{"formula": "wurtzite GaN alloyed with Ca and Si at 8.33% and 8.33% of the cation sites, respectively", "case": "zero external stress, random alloy modelled by one Ga40Ca4Si4N48 SQS", "xc": "DFT (LDA)", "remark": "the same calculation in r2SCAN+rVV10 missed its lab check", "electronic dielectric constant in the basal plane": 5.68, "ε∞ (E ∥ c)": 5.86}
{"formula": "Ta (tantalum)", "sg": "No. 229", "case": "freestanding nanowire (growth direction [111], diameter 1.24 nm), 19 atoms per unit cell", "xc": "DFT-r2SCAN", "bond deficit of the ideal cut normalised to the bulk bond count (r_cut = 3.44 Å) [%]": 23, "share of atoms with fewer nearest neighbours than in the bulk (ideal cut) [%]": 63}
{"formula": "threefold-coordinated Si atom (O_3≡Si•) near the interface of SiO2 on Si(110) (model 2)", "case": "3.5 Å into a-SiO2 from interface 1, EF = E_VBM(Si), H2 molecule reference", "xc": "HISS", "remark": "one site in one model; not converged with the cell's size; not checked against measurements", "E_form(q = +1) with respect to the H-passivated site [eV]": 1.03}
{"formula": "a-Ga2O3", "case": "O atom (neighbours Ga at 1.81 Å (which has 4 O), Ga at 1.81 Å (4 O); 2.89 Å from the defect) at an O vacancy (charge 0; the missing O was bonded to 3 Ga; nearest metals Ga at 1.4 Å, Ga at 1.5 Å, Ga at 2.3 Å, Ga at 3.2 Å and Ga at 3.6 Å)", "xc": "HSE06 ΔSCF on r2SCAN geometries", "remark": "not checked against measurements; a learned potential made the glass", "O 1s core-level binding energy shift relative to the O average in the defect-free film [eV]": -0.82}
{"formula": "CoCp2 adsorbed on hydroxylated monoclinic HfO2(-111), with 2.3 terminal OH and 2.3 bridging OH per nm²", "case": "molecular adsorption, coverage 0.76 nm⁻²", "xc": "HSE06-D3//r2SCAN+rVV10", "remark": "not checked against measurements", "adsorption energy (negative if bound) [eV]": -1.02}
{"formula": "rupture of the In–O bond of In(OH)2(H2O)-OIn(OH)2(H2O) (a molecular model of In2O3) on attack by acetic acid in water", "case": "3 additional explicit H₂O, etchant at 1 mol L⁻¹, path starting with binding of the new group at the metal center", "xc": "PBE0-D3(BJ)/SMD//B3LYP-D4", "remark": "this method missed its lab check; the metal has fewer neighbors than in many solids, so may react far more easily than its film; the metal may hold too few waters; ωB97M-V's barriers on metals are below measured ones; forms with a further bridge, which can be much lower, were left out", "ΔG‡(25 °C, largest rise from reactants or any earlier minimum, incl. off-path) [kJ/mol]": 39.7, "log10(k_Eyring/s⁻¹) per bond at 25 °C with 1 mol/L etchant": 5.8}
{"formula": "gas-phase reaction SiCp(OMe)3 → SiCp(OMe)2 + OMe", "xc": "a collision-limit estimate on r2SCAN-D4//PBE0-D3(BJ)", "remark": "not checked against measurements", "upper limit of log10 k∞ (k∞ in s⁻¹) at 200 °C": -32.4, "upper limit of log10 k∞ (k∞ in s⁻¹) at 300 °C": -23.3, "upper limit of log10 k∞ (k∞ in s⁻¹) at 400 °C": -16.9}
{"formula": "amorphous In-Zn-O with In:Zn = 1:1", "case": "In atom (bonded to 6 O; 3.36 Å from the defect) at an O vacancy holding two H (charge +2; as one H on metal and a hydroxyl; the missing O was bonded to 2 In and 1 Zn; nearest metals Zn at 1.9 Å, In at 2.0 Å, In at 2.3 Å, In at 3.2 Å and In at 3.4 Å)", "xc": "HSE06 on r2SCAN geometries", "remark": "such values missed their lab check, which had only other elements; a learned potential made the glass", "C_Q(¹¹⁵In) [MHz]": -141}
{"formula": "interstitial O near the a-SiO2/a-InGaZnO4 interface", "case": "2.9 Å into the amorphous InGaZnO4 from interface 2, bonded to 2 O + 1 Zn at charge +2, bonded to 1 In + 1 Si + 2 Zn at charge -2", "xc": "HISS", "remark": "one site in one model; includes a wider rearrangement of the stack; not converged with the cell's size; an unsure charge correction; its depth differs with its charge; the same calculation in HSE06 missed its lab check", "defect effective U parameter centered on charge state -1 [eV]": -0.94}
{"formula": "amorphous 2:3:1 indium-gallium-zinc oxide", "case": "Ga atom (bonded to 5 O; 2.59 Å from the defect) at interstitial H (charge +1; as a hydroxyl; nearest metals Ga at 2.6 Å, Zn at 2.6 Å, Ga at 2.6 Å, Ga at 2.9 Å and Ga at 3.3 Å)", "xc": "DFT-r2SCAN", "remark": "not checked against measurements; a learned potential made the glass; without the cell's charged background, about 0.2 eV higher per unit of positive charge; with the core hole its sign may differ", "initial-state Ga 1s core-level shift (CLS) from the mean Ga binding energy in the defect-free film [eV]": 0.19, "initial-state Ga 1s core-level shift (CLS) from the same atom's binding energy in the pristine structure [eV]": 0.37}
{"formula": "MoSi2 (molybdenum disilicide)", "sg": "No. 139", "case": "free-standing (101) slab, 0.59 nm thick,, 6 atomic layers thick, terminated on each side by Si 0.99 Å above the next Mo plane before relaxation, current in the [1-1-1] direction at 300 K", "xc": "PBEsol on rescaled r2SCAN geometries", "remark": "not checked against measurements", "ballistic-limit G/W (chemical potential shift Δμ = -0.2 eV) [G₀/nm]": 5.02, "ballistic-limit G/W (chemical potential shift Δμ = -0.1 eV) [G₀/nm]": 4.82, "ballistic-limit G/W (chemical potential shift Δμ = +0.1 eV) [G₀/nm]": 4.56, "ballistic-limit G/W (chemical potential shift Δμ = +0.2 eV) [G₀/nm]": 4.82}
{"formula": "wet-chemical oxidation of the Ge–Ge bond in the germanium model Ge(GeH3)F2-GeH3 with aqueous H2O2 as the oxidant", "case": "stepwise oxidative pathway, 1 M etchant, 3 added explicit waters", "xc": "PBE0-D3(BJ)/SMD//B3LYP-D4", "remark": "this method missed its lab check; ωB97M-V's barriers for Ge and SiGe are far above those from measured etch rates", "ΔG‡ at 25 °C (maximum rise in G from the reactants or any prior minimum) [kJ/mol]": 106.3, "log10(k_Eyring/s⁻¹) per bond at 25 °C with 1 mol/L etchant": -5.8}
{"formula": "migration of the C atom deeper into Ru at its (0001) surface", "case": "1.7 × 10¹⁴ C atoms/cm², migration from the most favorable site no deeper than 2.15 Å to the most favorable one 2.15–4.3 Å deep", "xc": "BEEF-vdW + harmonic transition-state theory on rescaled rev-vdW-DF2 geometries and vibrations", "log10 k (k in s⁻¹) at 200 °C": -12.2, "log10 k (k in s⁻¹) at 300 °C": -7.8, "log10 k (k in s⁻¹) at 400 °C": -4.8}
{"formula": "La-substituted AlN in the layered hexagonal phase, kept flat, with La at 8.33% cation-site occupancy", "case": "epitaxially strained to the (0001) plane of the wurtzite phase at -1% biaxial strain, single Al44La4N48 SQS", "xc": "HSE06 on r2SCAN+rVV10 geometries", "remark": "not checked against measurements", "valence band offset (this phase's VBM minus the wurtzite film's, aligned on the anions) [eV]": 0.38, "CBM relative to the wurtzite film's CBM (anion-aligned) [eV]": -0.06}
{"formula": "one Ga atom on a free-standing trigonal-prismatic (1H) MoS2 monolayer missing two adjacent S atoms from its upper face", "case": "deposited from above, final relaxed position, 79 atoms in the periodic sheet", "xc": "HSE06+rVV10 on r2SCAN+rVV10 geometries", "top filled electronic level, measured from the vacuum level on the side where the atom sits [eV]": -5.72, "bottom empty electronic level, measured from the vacuum level on the side where the atom sits [eV]": -4.74}
{"formula": "aqueous half-reaction [CrO3F]⁻ + 2 H2O + 3 H⁺ + 3 e⁻ ⇌ [CrF(OH)3(H2O)2]⁻", "xc": "LC-ωPBE-D3(BJ)/SMD//B3LYP-D4 with no outer waters", "remark": "the same calculation in ωB97M-V/SMD missed its lab check; the method's mean absolute error on like measurements is 0.44 V", "standard redox potential (vs. SHE) [V]": 1.04}
{"formula": "wurtzite gallium nitride", "case": "Bi on the Ga site, uncharged defects at 1E20/cm3, mean over crystal directions", "xc": "PBEsol (partly with r2SCAN force constants) + T-matrix and Boltzmann transport", "remark": "the same calculation in r2SCAN missed its lab check", "300 K lattice thermal conductivity with phonon MFPs boundary-limited to 20 nm [W m-1 K-1]": 15.7, "300 K lattice thermal conductivity with phonon MFPs boundary-limited to 100 nm [W m-1 K-1]": 32.5, "300 K lattice thermal conductivity with phonon MFPs boundary-limited to 1000 nm [W m-1 K-1]": 50.9}
{"formula": "F-43m InAs containing 6.6×10²⁰ cm⁻³ of Zn_In defects (3.7% of In sites)", "case": "without spin-orbit coupling, r2SCAN+rVV10 cell size and shape kept as before doping, periodically spaced neutral dopants", "xc": "TASK on r2SCAN geometries", "remark": "not checked against measurements", "number of free holes per dopant atom": 1}
{"formula": "SiCl3CH2CHCH2 adsorbed on Co/Si-terminated CoSi(100)", "xc": "r2SCAN+rVV10//rev-vdW-DF2", "remark": "the same calculation in rev-vdW-DF2 missed its lab check on binding energies; an adsorbed state has a lower form, perhaps behind a barrier; the slab's lower magnetic state isn't used", "free energy of adsorption with harmonic vibrational contributions at 200 °C and 10 Pa [eV]": -0.34, "free energy of adsorption with harmonic vibrational contributions at 300 °C and 10 Pa [eV]": -0.04, "free energy of adsorption with harmonic vibrational contributions at 400 °C and 10 Pa [eV]": 0.26}
{"formula": "gaseous GeMe3(CF3)", "case": "name: trimethyl(trifluoromethyl)germane", "xc": "binary-encounter-Bethe (BEB) theory on Hartree-Fock orbitals with an ωB97M-V threshold", "remark": "not checked against measurements", "total electron-impact ionization cross section at 100 eV [Å²]": 15.5, "total electron-impact ionization cross section at 200 eV [Å²]": 12.9, "total electron-impact ionization cross section at 500 eV [Å²]": 7.87, "total electron-impact ionization cross section at 1000 eV [Å²]": 4.86}
{"formula": "O3(ads) on clean Rh(111)", "case": "coverage 1.01 per nm², reacted: split into O (on Rh) and O2 (on Rh), 1 O-O bond opened", "xc": "vdW-DF2", "remark": "the same calculation in r2SCAN+rVV10 missed its lab check; other products may be lower", "adsorption energy with surface reaction, referenced to the gas-phase molecule (exothermic negative) [eV]": -4.99}
{"formula": "amorphous SiO2 surface with an OH density of 4.1 nm⁻²", "case": "reaction O-SiH(NMe2)2* → O-SiH(NMeCH2)* + HNMe2 (hydrogen transfer between ligands; following O-H* + SiH(NMe2)3 → O-SiH(NMe2)2* + HNMe2; the grafted Si is bonded to one O of the surface), slab model with a 1.45 nm² lateral cell", "xc": "HSE06-D3(BJ)//r2SCAN+rVV10", "remark": "not checked against measurements; one patch of a glass that a learned potential made; other bonds change too", "E_rxn to fully separated products [eV]": 2.91, "energy of reaction to the adsorbed products (desorption not included) [eV]": 1.50, "energy needed to release the adsorbed product into the gas phase [eV]": 1.41}
{"formula": "amorphous InGaZnO4 with 6.9 OH per nm²", "case": "Al atom (in CH3Al; bonded to C, and to 3 O of the surface) of the adsorbed product of the step O-H* + O-AlMe2* → (O)2AlMe* + CH4 (earlier: AlMe3 monomer binds at O-H and loses Me as CH4), coverage 0.86 per nm²", "xc": "HSE06 ΔSCF on r2SCAN+rVV10 geometries", "remark": "its lab check passed, but had no case like this; one small patch, and a learned potential made the glass; the surface is metastable, as it has a lower form; its calibration, in a metal, may not carry over; the product may have lower forms", "Al 2p3/2 binding energy (referenced to the vacuum level of the adsorbate-free surface, calibrated to one measured line) [eV]": 78.15}
{"formula": "hydroxylated monoclinic ZrO2(-111) surface with a bridging OH density of 4.5 nm⁻²", "case": "reaction O-Zr(C5H5)(NMe2)2* → O-Zr(C5H5)(NMeCH2)* + HNMe2 (hydrogen transfer between ligands; following O-H* + ZrCp(NMe2)3 → O-Zr(C5H5)(NMe2)2* + HNMe2; the grafted Zr is bonded to two O of the surface), slab model with a 1.33 nm² lateral cell", "xc": "transition-state theory on r2SCAN+rVV10", "remark": "not checked against measurements; the products lie above the transition state", "common logarithm of the reaction rate constant over the barrier (s⁻¹) at T = 100 °C": -13.3, "common logarithm of the reaction rate constant over the barrier (s⁻¹) at T = 200 °C": -7.8, "common logarithm of the reaction rate constant over the barrier (s⁻¹) at T = 300 °C": -4.1, "common logarithm of the reaction rate constant over the barrier (s⁻¹) at T = 400 °C": -1.6}
{"formula": "clean α-Al2O3(0001) surface", "case": "C atom (in C4H12NSi; bonded to 3 H and N; one of 2 alike) of reacted SiMe2(NMe2)2 (split into C4H12NSi (on Al and O) and C2H6N (on Al)), adsorbed at an areal density of 0.73/nm²", "xc": "r2SCAN ΔSCF on r2SCAN+rVV10 geometries", "remark": "its lab check passed, but had no case like this; other products may be lower", "C 1s binding energy (referenced to the vacuum level of the adsorbate-free surface, calibrated to one measured line) [eV]": 290.91}
{"formula": "gas-phase abstraction from RuOF4 by SiH3 to form RuOF3 and SiH3F", "xc": "PBE0-D3(BJ)//ωB97X-D3(BJ)", "remark": "the same calculation in ωB97M-V missed its lab check on transition metals' reaction enthalpies", "enthalpy change of the reaction at 298 K [kJ/mol]": -328.1}
{"formula": "amorphous In-Ga oxide (In:Ga = 2:1)", "case": "Ga atom (bonded to 4 O; 3.17 Å from the defect) at an O vacancy holding one H (charge -1; as H on metal; the missing O was bonded to 2 In and 1 Ga; nearest metals In at 1.8 Å, In at 2.2 Å, Ga at 2.9 Å, Ga at 3.2 Å and Ga at 3.2 Å)", "xc": "DFT-r2SCAN", "remark": "such values missed their lab check; a learned potential made the glass; it may ionize in a larger cell; metals trap two of the electrons, and in HSE06 such forms are almost never as stable as charge +1", "⁷¹Ga C_Q [MHz]": 27.0, "electric field gradient asymmetry parameter": 0.40}
{"formula": "amorphous 1:3:6 indium-gallium-zinc oxide", "case": "Ga atom (bonded to 4 O; 3.89 Å from the defect) at interstitial H (charge -1; as H on metal; nearest metals Zn at 1.6 Å, Zn at 1.7 Å, Ga at 2.3 Å, Zn at 2.9 Å and Zn at 3.0 Å)", "xc": "LAK on r2SCAN geometries", "remark": "such values missed their lab check; a learned potential made the glass; usually not the lowest form at this charge; the sign means little, as η is near 1", "⁷¹Ga C_Q [MHz]": -22.1}
{"formula": "RhAl (rhodium aluminide)", "sg": "No. 221", "case": "freestanding nanowire (growth direction [110], diameter 1.2 nm), 36 atoms per unit cell, composition Al18Rh18", "xc": "DFT-r2SCAN", "bond deficit of the ideal cut normalised to the bulk bond count (r_cut = 3.09 Å) [%]": 22, "share of atoms with fewer nearest neighbours than in the bulk (ideal cut) [%]": 67}
{"formula": "GaP (gallium phosphide)", "sg": "No. 216", "case": "γ-line for a rigid shift of 1/2[1-10] on the (111) plane, shuffle-set slip, 10×10²⁰ conduction electrons per cubic centimeter", "xc": "HSE06 on r2SCAN geometries", "remark": "not checked against measurements", "unstable stacking energy, atoms relaxed only perpendicular to the fault plane [mJ/m²]": 1190}
{"formula": "ReF2⁺ formation from gaseous ReOF2⁺ by neutral loss of O", "xc": "ωB97M-V//ωB97X-D3(BJ)", "remark": "not checked against measurements; a ground state's spin is unsure", "0 K dissociation energy [eV]": 6.16}
{"formula": "WC (tungsten carbide)", "sg": "No. 187", "case": "free-standing (10-10) slab, 0.76 nm thick,, 6-atomic-layer slab, asymmetrically terminated, topmost layer C", "xc": "PBEsol + non-self-consistent spin-orbit coupling on rescaled r2SCAN geometries", "remark": "a lower magnetic state may have been missed; functionals differ widely on its moments", "N(EF) [states/(eV atom)]": 0.704}